DFT (r2SCAN) run on Ti2Co(100) slab in No. 140, 11.6 Å film finished: DOS within ~0.2 eV of EF = 1.192 states/eV per atom
r2SCAN+D3(BJ) run on TaW2S6 in No. 8, freestanding sheet, 2 layers finished: DOS within ~0.2 eV of EF = 0.295 states/eV per atom
DFT (r2SCAN) run on Al2Cu(010) slab in No. 11, 5.6 Å film finished: surface energy σ = 1.08 J/m^2
DFT-PBEsol run on tetragonal Pt3Al in No. 127, substitutional As on the Al site, 1 in 8 finished: DOS within ~0.4 eV of EF = 0.491 states/eV per atom
HISS run on GdTe2 in No. 129 finished: near-EF spin polarization = 13.12 %, maximum site-projected spin moment = 7.086 μ_B
DFT (r2SCAN) run on ScZrTe in No. 129 finished: unit-cell parameter a = 4.120 Å, c-axis lattice parameter = 8.050 Å, theoretical density = 6.411 g/cm³, average nearest-neighbour interatomic distance = 2.914 Å, shortest interatomic contact = 2.913 Å
SevenNet-0 (machine-learned potential) run on Ga2Se2Te in No. 109, substitutional Ni on the Ga site, 1 in 16 finished: substitution energy E_sub = 1.30 eV
DFT (r2SCAN) run on In3Al2PAs4 in No. 44 finished: computed E_gap = 1.08 eV
PBEsol+SOC run on Na4MgSi2Se6 in C2, neutral Se-on-Na antisite (site 1 of 4), 26-atom cell finished: M_tot per cell = 0.977 μ_B, maximum site-projected spin moment = 0.328 μ_B, largest orbital moment magnitude on any atom = 0.009 μ_B
hybrid DFT (HSE06) run on WTi2SiC4 in No. 6, neutral W monovacancy (site 2 of 2), 32-atom cell, from the pure elements (remark: doubtful: it includes the strain energy of another functional's geometry) finished: formation energy E_f = 3.37 eV
PET-OMat-S (machine-learned potential) run on Ca5Ag4Zn in No. 123 finished: cell volume per atom = 25.7 Å3/atom
DFT-PBEsol run on ZnAl2O4 spinel, substitutional Rh on the Al site, 1 in 8 finished: substitution energy E_sub = 5.91 eV
EAM (force field) run on Fe5Co4Pd in No. 83 finished: stiffness matrix element C44 = 121.3 GPa, VRH Poisson's ratio = 0.340, polycrystalline longitudinal elastic wave velocity vl = 5.577 km s⁻¹, speed of sound (shear waves, polycrystal) = 2.746 km s⁻¹, θD from the mean sound velocity = 404.5 K
WC run on orthorhombic MnAl6, substitutional Si on the Al site (site 2 of 3), 8.33% Si finished: DOS within ~0.4 eV of EF = 0.349 states/eV per atom
PET-OMAD-S (machine-learned potential) run on Li2In4Bi2Se3S in No. 5 finished: B0 = 33 GPa
DFT (LDA) run on Y2NiZnO6(11-20) slab in No. 148, 5.4 Å film finished: EA = 6.01 eV
rev-vdW-DF2 run on Hg2MnTcF12 in No. 12 (remark: doubtful: the cell isn't fully relaxed) finished: formation enthalpy = -1.91 eV/atom
DFT-PBEsol run on CaIrO4 in No. 14, substitutional Os on the Ir site, 1 in 4 (remark: doubtful: the cells may be in different spin or electronic states, so their differences needn't come from the stated change) finished: near-EF spin polarization = 6.32 %, M_tot per cell = 2.438 μ_B, maximum site-projected spin moment = 0.440 μ_B
DFT-PBEsol run on Hf5MnSb2 in I4/mcm finished: unit-cell parameter a = 10.83 Å, c-axis lattice parameter = 5.481 Å, theoretical density = 12.31 g/cm³, average nearest-neighbour interatomic distance = 2.736 Å, shortest interatomic contact = 2.685 Å
HISS run on Ta9As2Te16 in No. 1, middle pair (remark: doubtful: it includes the strain energy of another functional's geometry) finished: E_int of the pair (< 0 for attraction) = 0.112 eV
PET-OMAD-S (machine-learned potential) run on Ca2Ni4AlSi3 in C222, Pb substituting for Si (4-fold site), 1 in 9 finished: substitution energy E_sub = 1.54 eV
MACE-MPA-0 (machine-learned potential) run on AuGaSe2 in No. 84, neutral Ga monovacancy, 32-atom cell, from the pure elements finished: formation energy E_f = 2.93 eV
DFT (r2SCAN) run on CrNiGe in Cmcm, neutral O interstitial, 24-atom cell, from the pure elements finished: formation energy E_f = -0.08 eV
r2SCAN+rVV10 run on PdNi2Sn4(110) slab in No. 12, 11.6 Å film finished: computed E_gap = 0.00 eV